transition-state theory on rev-vdW-DF2//r2SCAN+rVV10 predicts that the reaction O-H* + AlMeCl2 → O-AlCl2* + CH4 (first ligand exchange) on hydroxylated α-Al2O3(0001), with 15.3 bridging OH per nm² (1.37 nm² cell) (remark: r2SCAN+rVV10 missed its lab check on barriers) has a base-10 log of the elementary-step rate constant, in s⁻¹, from the adsorbed initial state at 100 °C of 4.3, a base-10 log of the elementary-step rate constant, in s⁻¹, from the adsorbed initial state at 200 °C of 6.3, a base-10 log of the elementary-step rate constant, in s⁻¹, from the adsorbed initial state at 300 °C of 7.6 and a base-10 log of the elementary-step rate constant, in s⁻¹, from the adsorbed initial state at 400 °C of 8.5.
transition-state theory on r2SCAN+rVV10 predicts that the etch step Br2(g) → Br (on 1 N and 1 Si) + Br (on 1 Si) (Br2 breaking its Br-Br bond) on bare β-Si3N4(0001) slab (1.50 nm² cell) (remark: not checked against measurements; a lower path may exist; the surface is metastable, as it has a lower form) has a log base 10 of the per-second reaction rate constant of the adsorbed species at 25 °C of 3.0, a log base 10 of the per-second reaction rate constant of the adsorbed species at 250 °C of 7.1 and a log base 10 of the per-second reaction rate constant of the adsorbed species at 600 °C of 9.2.
transition-state theory on ωB97M-V//r2SCAN+rVV10 with a CCSD(T) cluster correction gives the reaction O-Sb(NMe2)2* + H2O + H2O → O-Sb(NMe2)(OH)* + HNMe2 + H2O (co-reactant's ligand exchange; following O-H* + Sb(NMe2)3 → O-Sb(NMe2)2* + HNMe2; the grafted Sb is bonded to one O of the surface) on hydroxylated α-cristobalite SiO2(101) with 4.9 single silanols per nm² (1.63 nm² cell) (remark: r2SCAN+rVV10 missed its lab check on barriers; the products lie above the transition state) a log10[k(100 °C)/s⁻¹], starting from the adsorbed state of 5.0, a log10[k(200 °C)/s⁻¹], starting from the adsorbed state of 6.3, a log10[k(300 °C)/s⁻¹], starting from the adsorbed state of 7.2 and a log10[k(400 °C)/s⁻¹], starting from the adsorbed state of 7.9.
transition-state theory on rev-vdW-DF2//r2SCAN+rVV10 gives the reaction O-H* + O-InMe2* → (O)2InMe* + CH4 (later ligand exchange; following O-H* + InMe3 → O-InMe2* + CH4; the grafted In is bonded to one O and one OH of the surface) on monoclinic HfO2(-111) hydroxylated to 2.3 terminal OH/nm² and 2.3 bridging OH/nm² (1.31 nm² cell) (remark: r2SCAN+rVV10 missed its lab check on barriers) a log10 of the barrier-crossing rate constant (k in s⁻¹) at 100 °C of -5.8, a log10 of the barrier-crossing rate constant (k in s⁻¹) at 200 °C of -1.8, a log10 of the barrier-crossing rate constant (k in s⁻¹) at 300 °C of 0.8 and a log10 of the barrier-crossing rate constant (k in s⁻¹) at 400 °C of 2.7.